Computed values

Task: estimate the r²SCAN+rVV10//rev-vdW-DF2 result for the surface reaction H<sub>2</sub>(ad) → 2 H(ad) on Mo(321) with coadsorbed SiCl (5.4 nm⁻²) (1.11 nm² cell) (remark: the same calculation in rev-vdW-DF2 missed its lab check on clean surfaces' barriers; the layer is metastable).
Answer: E<sub>TS</sub> − E(gas-phase reactant) -0.36 eV and change in apparent activation energy relative to the clean surface, both measured from the gas phase 0.20 eV

Q: What does RPBE//rev-vdW-DF2 give for the reaction N2* → 2 N* on Al-terminated θ-CuAl2(001)?
A: The E<sub>TS</sub> − E(gas-phase reactant) is 1.06 eV.

Task: estimate the RPBE//rev-vdW-DF2 result for the reaction IrCp(CO)2* → Ir(CO)2* + (Cp)* on Ir(211) (remark: the barrier may be too low, as DFT didn't follow the whole path; it probably has a faster way to split; an earlier saddle may be higher; the top lies below the separated reactants or products).
Answer: E<sub>TS</sub> − E(gas-phase reactant) -2.82 eV

Q: What does RPBE//rev-vdW-DF2 give for I atom transfer from adsorbed SiI<sub>4</sub> to the Si-terminated CoSi<sub>2</sub>(111) surface, leaving SiI<sub>3</sub>*?
A: The E<sub>TS</sub> − E(gas-phase reactant) is 0.69 eV.

Q: What does rev-vdW-DF2 give for the reaction Ru(tmm)(CO)3* → Ru(CO)3* + tmm* on Ru(0001) precovered with 10.1 H per nm² (1.59 nm² cell, tmm: trimethylenemethane) (remark: this method missed its lab check on clean surfaces' barriers; the search may have missed a lower arrangement of the layer; DFT didn't follow the whole path)?
A: The E<sub>TS</sub> − E(gas-phase reactant) is -2.28 eV.

Task: estimate the RPBE//rev-vdW-DF2 result for the reaction Rh(cod)(Cp)* → Rh(cod)* + (Cp)* on Rh(111) precovered with 5.1 H per nm² (1.57 nm² cell, cod: 1,5-cyclooctadiene) (remark: the path may rise further; any barrier to entering the layer is left out; only an estimate, as no saddle converged).
Answer: E<sub>TS</sub> − E(gas-phase reactant) 1.20 eV

Q: What does rev-vdW-DF2 give for the surface reaction SiO(ads) → O(ads) + Si(ads) on Si-terminated t-MoSi<sub>2</sub>(112), t = tetragonal (remark: this method missed its lab check)?
A: The E<sub>TS</sub> − E(gas-phase reactant) is -1.61 eV.

Q: What does RPBE//rev-vdW-DF2 give for HI(ad) → H(ad) + I(ad) on PtSi(011) (Si termination, b < a < c) (remark: the saddle is mainly another motion than the bond's breaking)?
A: The E<sub>TS</sub> − E(gas-phase reactant) is 0.19 eV.

Q: What does RPBE//rev-vdW-DF2 give for the surface reaction CH<sub>3</sub>CH<sub>2</sub>CH<sub>3</sub>_ads → CH<sub>3</sub>CH<sub>2</sub>CH<sub>2</sub>_ads + H_ads on NiAl(110), Al/Ni termination?
A: The E<sub>TS</sub> − E(gas-phase reactant) is 1.83 eV.

Q: What does r²SCAN+rVV10//rev-vdW-DF2 give for O atom transfer from adsorbed CO<sub>2</sub> to the Si-terminated TaSi<sub>2</sub>(10-12) surface, leaving CO* (remark: the same calculation in rev-vdW-DF2 missed its lab check)?
A: The E<sub>TS</sub> − E(gas-phase reactant) is -0.16 eV.

Q: What does rev-vdW-DF2 give for the reaction AlClI2* → AlI2* + Cl* on Al/Co-terminated CoAl(110) (remark: this method missed its lab check)?
A: The E<sub>TS</sub> − E(gas-phase reactant) is -2.49 eV.

Task: estimate the RPBE//rev-vdW-DF2 result for dissociation of adsorbed SiF<sub>2</sub>I<sub>2</sub> into SiF<sub>2</sub>I* and I* on Si-terminated C54 TiSi<sub>2</sub>(111).
Answer: E<sub>TS</sub> − E(gas-phase reactant) 0.60 eV